Simulation summary

Formula; Symmetry; Functional; Result
monoclinic rubidium iron pyrophosphate; No. 14; r2SCAN+U; "me* (DOS) 27 m_0; effective conduction band density of states (300 K) 3.6e+21 cm⁻³; CB1–CB2 separation within the CBM spin channel 0.00 eV; hole mass 6.9 m_0; mdh* 5.3 m_0; effective density of states in the valence band at room temperature 3.1e+20 cm⁻³"
triclinic C11H9CuN2O6P; No. 2; r2SCAN+rVV10; "me* (DOS) 12 m_0; effective conduction band density of states (300 K) 1e+21 cm⁻³; CB1–CB2 separation within the CBM spin channel 0.06 eV; separation between Ec↑ and Ec↓ 0.25 eV; mdh* 11 m_0; effective density of states in the valence band at room temperature 9.6e+20 cm⁻³"
trigonal As2BaBe2O8; No. 164; r²SCAN; "me* (DOS) 0.54 m_0; effective conduction band density of states (300 K) 9.8e+18 cm⁻³; energy separation to the next conduction band 1.00 eV; hole mass 1.8 m_0; mdh* 3.4 m_0; effective density of states in the valence band at room temperature 1.6e+20 cm⁻³"
rhombohedral Br8HgK3Tl3; No. 166; r2SCAN+rVV10; "me* (DOS) 1.0 m_0; effective conduction band density of states (300 K) 2.5e+19 cm⁻³; energy separation to the next conduction band 1.56 eV; hole mass 1.3 m_0; mdh* 1.5 m_0; effective density of states in the valence band at room temperature 4.5e+19 cm⁻³"
tetragonal ClCs2I5Th; No. 107; r2SCAN+rVV10; "me* (DOS) 1.9 m_0; effective conduction band density of states (300 K) 6.8e+19 cm⁻³; energy separation to the next conduction band 0.05 eV; hole mass 1.2 m_0; mdh* 3.2 m_0; effective density of states in the valence band at room temperature 1.5e+20 cm⁻³"
monoclinic B4F2O11Pr4; No. 15; r²SCAN; "me* (DOS) 7.5 m_0; effective conduction band density of states (300 K) 5.1e+20 cm⁻³; energy separation to the next conduction band 0.00 eV; hole mass 5.3 m_0; mdh* 7.2 m_0; effective density of states in the valence band at room temperature 4.8e+20 cm⁻³"
orthorhombic Al5As3S3; No. 25; r²SCAN; "me* (DOS) 0.44 m_0; effective conduction band density of states (300 K) 7.4e+18 cm⁻³; energy separation to the next conduction band 0.05 eV; hole mass 0.42 m_0; mdh* 1.1 m_0; effective density of states in the valence band at room temperature 2.9e+19 cm⁻³"
Ba4ZrRu3O12; R-3m; r²SCAN; "me* (DOS) 5.8 m_0; effective conduction band density of states (300 K) 3.5e+20 cm⁻³; CB1–CB2 separation within the CBM spin channel 0.00 eV; hole mass 8.2 m_0; mdh* 8.9 m_0; effective density of states in the valence band at room temperature 6.7e+20 cm⁻³"